As measured, GeS (phase not stated) has a band gap of 1.65 eV (indirect, bulk). We ran HSE on GeS (space group Imm2, orthorhombic) and found that its calculated band gap is 0.49 eV.

We ran GGA-PBEsol on ZnIn3AsTe4 (space group P1) and found that its volume is 31.8 Å³/atom.

When Nb2Mo2CN3 (space group P3m1, trigonal) (-2.4% uniaxial strain along [0001]) is calculated with MACE-MPA-0 (machine-learned potential), the energy relative to the unstrained cell is 9.980 meV/atom and the uniaxial stress, positive in tension is -12.41 GPa.

We ran GGA-PBEsol on ZnAlPSe (space group R3m) (remark: doubtful) and found that its mean electron mass is 0.14 m_e.

When Cu4I3Cl (space group P-43m) (-0.5% biaxial strain in the (001) plane) is calculated with GFN1-xTB (tight binding), the volume is 27.3 Å³/atom.

When lead cobalt vanadium oxide (Pb2CoVO6) (space group Fm-3m, cubic) (on the lattice of Pb2CoNbO6) is calculated with PBEsol+SOC (remark: doubtful: the cells may be in different spin or electronic states, so their differences needn't come from the stated change), the net moment is 0.35 μB/atom.

We ran r²SCAN+rVV10 on ordered MoPtSe2.5Te1.5 (space group P3m1, trigonal) and found that its density of states within about 0.4 eV of the Fermi level is 0.429 states/eV per atom.

When a 2D sheet of ordered PbSe0.5Te0.5 is calculated with GW (G0W0@r²SCAN), the calculated band gap is 1.84 eV.

When HfH2S2 (space group C2/m, monoclinic) is calculated with r²SCAN (remark: doubtful), the mean electron mass is 0.61 m_e.

When Be2Zn2STe3 (space group R3m) is calculated with GAM, the lowest optical phonon at the zone centre (negative if imaginary) is 43.40 cm⁻¹.

We ran AM05 on ordered Sr5N2Se0.5S1.5 (space group P1, triclinic) and found that its mean electron mass is 0.27 m_e.

We ran vdW-DF3-opt2 on Pb6STe5 (space group C2/m, monoclinic) (+2% biaxial strain in the (010) plane) and found that its mean electron mass is 0.13 m_e.

When Ni3InSn3 (space group Cm) is calculated with GGA-PBEsol, the density is 8.784 g/cm³, the mean distance to the nearest neighbour is 2.562 Å, the lattice constant a is 12.18 Å, the lattice constant b is 4.055 Å, the lattice constant c is 5.138 Å and the β of the conventional cell is 105.5 °.

When C20H13Br2N (space group P-1, triclinic) is calculated with optB86b-vdW, the calculated smallest direct gap is 2.922 eV.

When strontium zinc fluoride (SrZnF4) (space group Cmcm, orthorhombic) is calculated with GGA-PBEsol, the energy of formation is -3.07 eV/atom.

When AgMnTiSe4 (space group Imma) is calculated with GGA-PBEsol, the net moment is 0.00 μB/atom.

We ran HSE on ordered CoPTe0.625Se0.375 (space group P1, triclinic) (-3% biaxial strain in the (001) plane, other dimensions held) and found that its calculated smallest direct gap is 1.319 eV and its hole mass (harmonic mean over directions) is 0.367 m_e.

When intermetallic BaIr2Ga5 (space group Immm, orthorhombic) is calculated with r²SCAN, the density of states within about 0.2 eV of the Fermi level is 0.397 states/eV per atom.

We ran GGA-PBEsol on intermetallic V3IrRh (space group Cmcm, orthorhombic) and found that its density of states within about 0.4 eV of the Fermi level is 1.002 states/eV per atom and its energy relative to the Cmmm order is 0.010 meV/atom.

We ran PET-OMAD-S (machine-learned potential) on intermetallic AuAg2Sn4 (space group C2/m, monoclinic) and found that its volume is 22.6 Å³/atom.

We ran HSE on sodium barium arsenide (Na4BaAs2) (space group R-3m, rhombohedral) (+1% biaxial strain in the (10-10) plane) and found that its volume is 27.4 Å³/atom.

When intermetallic ScPd2Cd (space group Fm-3m, cubic) is calculated with revTPSS, the volume is 17.0 Å³/atom.

We ran GLLB-SC on rubidium lithium copper arsenide (RbLiCuAs) (space group P2_1/m, monoclinic) (+3% biaxial strain in the (001) plane, other dimensions held) and found that its mean electron mass is 0.43 m_e.

When MoSiC2 (space group P-4m2, tetragonal) (at 5 GPa) is calculated with GGA-PBEsol, the lowest optical phonon at the zone centre (negative if imaginary) is 189.2 cm⁻¹.